First-principles data

Calculations on the W_Ta defect in orthorhombic LiO₃Ta (No. 62) (at the chemical potential limit most favorable to the defect) with r2SCAN with HSE06 band edges yield a ΔHf (EF = E_VBM + Eg/2) of -0.42 eV. Calculations on monoclinic AgBiS₃Sn (No. 11) with r2SCAN + SOC (remark: The undoped crystal's own electrons and holes change the coefficient by 10 μV/K or more up to 10¹⁸ per cm³ at 900 K, and the second set's often at heavier doping and lower temperature too. Those values hang on the gap, and on giving electrons and holes the same relaxation time. r2SCAN usually makes a gap too narrow. HSE06 gives these bands a gap of 1.23 eV) yield a thermopower of the undoped material at 900 K assuming DOS-proportional scattering of 11 μV/K.